Task: estimate the r2SCAN meta-GGA result for a neutral vacant Pd site (VPd) in Pd2Rh [P-3m1, no. 164] (27-atom cell, Pd-rich).
Answer: formation energy E_f 1.3 eV

Task: estimate the DFT (PBEsol) result for SeTe2Zn3 [F222, no. 22].
Answer: calculated band gap 0.8 eV

Task: estimate the DFT (PBE) result for a neutral N vacancy (next to 3 Nb and 3 Ta) in TaNb2N3 [P-6m2] (24-atom cell).
Answer: D(E) averaged from about 0.4 eV below to about 0.4 eV above EF 0.276 states/eV per atom

Task: estimate the r2SCAN meta-GGA result for HfMoN2(11-20) surface [P-6m2, no. 187] (4.5 Å film).
Answer: IP 3.6 eV

Task: estimate the DFT (PBE) result for CN3Nb2Ta2(11-20) surface [P3m1, no. 156] (6.0 Å film).
Answer: surface energy γ 2.8 J/m^2

Q: What does DFT (PBEsol) give for a P substitutional on O (PO) (site 2 of 2) in inverse trirutile Fe2O6Te (8.33% P) (remark: doubtful)?
A: The net spin magnetisation per cell is 9.265 μB and the maximum site-projected spin moment is 2.886 μB.

Task: estimate the DFT (PBEsol) result for ClCu2N [C2, no. 5] (remark: doubtful).
Answer: D(E) averaged from about 0.2 eV below to about 0.2 eV above EF 0.202 states/eV per atom

Task: estimate the DFT (PBE) result for a Hf substitutional on Ta (HfTa) in ReTa [Cmmm, no. 65] (1 in 16) (remark: doubtful: it includes the strain energy of another functional's geometry).
Answer: substitution energy 0.0 eV

Task: estimate the PW91 result for C substituting for N (next to 1 Nb and 5 Zr) in Zr3NbN4 [Cmmm] (1 in 16) (remark: doubtful: it includes the strain energy of another functional's geometry).
Answer: substitution energy 1.6 eV

Q: What does DFT (PBEsol) give for a neutral vacant O site (VO) (site 7 of 8) in HfO8TiZr2 [Cm, no. 8] (36-atom cell, from the pure elements)?
A: The formation energy E_f is 6.1 eV.

Q: What does SCAN give for alpha-cristobalite O2Si?
A: The calculated band gap is 6.1 eV.
In experiments on O2Si (quartz, P3121), the band gap is 9.0 eV (approximate).

Q: What does DFT (PBE) give for a neutral vacant Hf site (VHf) in GeHf2 [I4/mcm, no. 140] (24-atom cell)?
A: The D(E) averaged from about 0.4 eV below to about 0.4 eV above EF is 0.646 states/eV per atom.